Simulation summary

Task: estimate the TPSS result for trigonal V3Ti3Al2C4 (#156).
Answer: density of states N(E) averaged over approximately EF ± 0.4 eV 0.436 states/eV per atom

Q: What does DFT-r2SCAN give for monoclinic Ti4PtNi3Si4 (#6)?
A: The density of states N(E) averaged over approximately EF ± 0.4 eV is 0.456 states/eV per atom.

Task: estimate the DFT-PBEsol result for cubic MnTe2 (#205).
Answer: density of states N(E) averaged over approximately EF ± 0.4 eV 0.738 states/eV per atom, spin polarization around the Fermi energy -22.85 % and largest local magnetic moment (spin contribution) 3.436 Bohr magnetons
In experiments on it, the ordered moment is 5 μB (cubic, for Mn, 4.2 K).

Task: estimate the vdW-DF result for monoclinic Pd2PSb2I (#4) (at the lattice parameters of Pd2PSb2Br).
Answer: density of states N(E) averaged over approximately EF ± 0.4 eV 0.412 states/eV per atom

Task: estimate the PW91 result for face-centered tetragonal In.
Answer: density of states N(E) averaged over approximately EF ± 0.4 eV 0.485 states/eV per atom

Q: What does DFT-PBEsol give for hexagonal TaNbN2 (#174) (+2% [0001] uniaxial strain)?
A: The density of states N(E) averaged over approximately EF ± 0.4 eV is 0.134 states/eV per atom, the strain energy per atom is 7.545 meV/atom and the σ_uniaxial (tensile > 0) is 10.76 GPa.

Task: estimate the DFT (LDA) result for TiVO4 (P21/c) (-1.5% biaxial strain in the (001) plane, other dimensions held).
Answer: density of states N(E) averaged over approximately EF ± 0.4 eV 0.432 states/eV per atom, spin polarization around the Fermi energy 84.50 % and largest local magnetic moment (spin contribution) 1.020 Bohr magnetons

Task: estimate the DFT-PBEsol result for rhombohedral Hf2NbCr2C5 (#160) (spin-paired calculation).
Answer: density of states N(E) averaged over approximately EF ± 0.4 eV 0.537 states/eV per atom

Task: estimate the rev-vdW-DF2 result for trigonal WZrSe2Te2 (#156).
Answer: density of states N(E) averaged over approximately EF ± 0.4 eV 0.459 states/eV per atom

Q: What does PBE+D3(BJ) give for orthorhombic InAg3O2 (#64) (ε_biax = -1% in the (100) plane)?
A: The density of states N(E) averaged over approximately EF ± 0.4 eV is 0.115 states/eV per atom.

Q: What does TPSS give for orthorhombic NbW3Se8 (#44) (remark: doubtful)?
A: The density of states N(E) averaged over approximately EF ± 0.4 eV is 0.263 states/eV per atom.

Q: What does DFT-r2SCAN give for trigonal GeTaCSn (#156) (at 6 gigapascals)?
A: The density of states N(E) averaged over approximately EF ± 0.4 eV is 0.439 states/eV per atom.

Task: estimate the DFT (LDA) result for hexagonal Mg2CeCu9 (#194) (ε_biax = -3% in the (11-20) plane).
Answer: density of states N(E) averaged over approximately EF ± 0.4 eV 0.826 states/eV per atom, strain energy per atom 17.60 meV/atom and average in-plane normal stress (+ tensile, − compressive) -7.015 GPa

Q: What does DFT-PBEsol give for monoclinic RuCoCu4Al6 (#10) (at 6 gigapascals)?
A: The density of states N(E) averaged over approximately EF ± 0.4 eV is 0.422 states/eV per atom.

Q: What does DFT-PBEsol give for tetragonal Ti3W2Al11 (#99) (-2.4% [110] uniaxial strain)?
A: The density of states N(E) averaged over approximately EF ± 0.4 eV is 0.394 states/eV per atom, the strain energy per atom is 8.138 meV/atom and the σ_uniaxial (tensile > 0) is -7.350 GPa.

Task: estimate the DFT-r2SCAN result for Ga3As2Sb (P2/m).
Answer: density of states N(E) averaged over approximately EF ± 0.4 eV 0.451 states/eV per atom

Task: estimate the DFT (LDA) result for Ti3VNi2Al6 (P2/m).
Answer: density of states N(E) averaged over approximately EF ± 0.4 eV 0.672 states/eV per atom

Task: estimate the DFT-PBEsol result for orthorhombic Mo2RuCuAl8 (#25) (ε_biax = -1% in the (001) plane).
Answer: density of states N(E) averaged over approximately EF ± 0.4 eV 0.467 states/eV per atom, strain energy per atom 3.513 meV/atom and average in-plane normal stress (+ tensile, − compressive) -3.254 GPa

Q: What does DFT-PBEsol give for Ti2TaRu3 (Cmmm) (+2.25% shear strain between [001] and [100]) (remark: doubtful)?
A: The density of states N(E) averaged over approximately EF ± 0.4 eV is 0.578 states/eV per atom.

Task: estimate the DFT-PBEsol result for Na2NiCl4 (I41/amd) (spins ferromagnetic) (remark: doubtful).
Answer: density of states N(E) averaged over approximately EF ± 0.4 eV 0.536 states/eV per atom and spin polarization around the Fermi energy -99.71 %

Task: estimate the PBE+rVV10L result for B2 MnNi (ε_biax = +1.2% in the (110) plane) (remark: not the ground state).
Answer: density of states N(E) averaged over approximately EF ± 0.4 eV 0.838 states/eV per atom and largest local magnetic moment (spin contribution) 3.440 Bohr magnetons

Task: estimate the LAK result for trigonal HfSi7C4Ge4 (#156).
Answer: density of states N(E) averaged over approximately EF ± 0.4 eV 0.263 states/eV per atom

Task: estimate the DFT-PBE result for tetragonal Ti3VO8 (#115) (remark: doubtful).
Answer: density of states N(E) averaged over approximately EF ± 0.4 eV 0.236 states/eV per atom and spin polarization around the Fermi energy 92.47 %

Q: What does DFT-PBEsol give for tetragonal WRu (#123)?
A: The density of states N(E) averaged over approximately EF ± 0.4 eV is 0.907 states/eV per atom and the configurational energy (R-3m ordering taken as zero) is -90.70 meV/atom.